Calculated properties

wurtzite AlN (P63mc), B on Al's site next to Y on Al's site, in its lowest form at each charge
functional: hybrid DFT (HSE06)
remark: not checked against measurements
defect level E(+1/0) − E$_{v}$, hydrostatic strain with ΔV/V₀ = -1.5%: 0.835 eV
defect level E(+1/0) − E$_{v}$, hydrostatic strain with ΔV/V₀ = +1.5%: 0.940 eV
Fermi level above E$_{V}$ at which the stable charge state changes between +1 and 0, with +2% biaxial strain in the (001) plane: 0.673 eV
thermodynamic transition level (+1/0) relative to the valence band maximum, uniaxial stress along [100] giving -1% strain, energetically preferred orientation: 0.918 eV
thermodynamic transition level (+1/0) relative to the valence band maximum, uniaxial stress along [100] giving +1% strain, energetically preferred orientation: 0.844 eV

4H-SiC (#186), As substituting for Si neighboring Ti substituting for Si, most stable geometry for each charge state
functional: hybrid DFT (HSE06)
remark: the pair may not be bound; not checked against measurements
defect level E(+1/0) − E$_{v}$, hydrostatic strain with ΔV/V₀ = -1.5%: 2.522 eV
defect level E(+1/0) − E$_{v}$, hydrostatic strain with ΔV/V₀ = +1.5%: 2.436 eV
Fermi level above E$_{V}$ at which the stable charge state changes between +1 and 0, with -2% biaxial strain in the (001) plane: 2.526 eV
Fermi level above E$_{V}$ at which the stable charge state changes between +1 and 0, with +2% biaxial strain in the (001) plane: 2.264 eV
thermodynamic transition level (+1/0) relative to the valence band maximum, uniaxial stress along [100] giving -1% strain, energetically preferred orientation: 2.426 eV
thermodynamic transition level (+1/0) relative to the valence band maximum, uniaxial stress along [100] giving +1% strain, energetically preferred orientation: 2.403 eV

cubic CaF$_{2}$, La substituting for Ca neighboring a Ca vacancy defect, most stable geometry for each charge state
functional: hybrid DFT (HSE06)
remark: the supercell may bias an open shell's anisotropy; not checked against measurements
defect level E(0/-1) − E$_{v}$, hydrostatic strain with ΔV/V₀ = -1.5%: 1.486 eV
defect level E(0/-1) − E$_{v}$, hydrostatic strain with ΔV/V₀ = +1.5%: 1.405 eV
defect level (0/-1) above E$_{v}$ with -2% biaxial strain in the (001) plane, in the energetically preferred orientation: 1.468 eV
defect level (0/-1) above E$_{v}$ with +2% biaxial strain in the (001) plane, in the energetically preferred orientation: 1.316 eV
thermodynamic transition level (0/-1) relative to the valence band maximum, uniaxial stress along [110] giving -1% strain, energetically preferred orientation: 1.443 eV
thermodynamic transition level (0/-1) relative to the valence band maximum, uniaxial stress along [110] giving +1% strain, energetically preferred orientation: 1.437 eV

monoclinic HfO$_{2}$, Sn substituting for Hf neighboring Sn substituting for Hf, most stable geometry for each charge state
functional: hybrid DFT (HSE06)
remark: the supercell may bias an open shell's anisotropy; not checked against measurements
defect level E(+1/0) − E$_{v}$, hydrostatic strain with ΔV/V₀ = -1.5%: 0.207 eV
defect level E(+1/0) − E$_{v}$, hydrostatic strain with ΔV/V₀ = +1.5%: 0.245 eV
Fermi level above E$_{V}$ at which the stable charge state changes between +1 and 0, with -2% biaxial strain in the (001) plane: 0.216 eV
Fermi level above E$_{V}$ at which the stable charge state changes between +1 and 0, with +2% biaxial strain in the (001) plane: 0.278 eV
(+1/0) charge transition level above the VBM at -1% strain under uniaxial stress along [100]: 0.224 eV
(+1/0) charge transition level above the VBM at +1% strain under uniaxial stress along [100]: 0.222 eV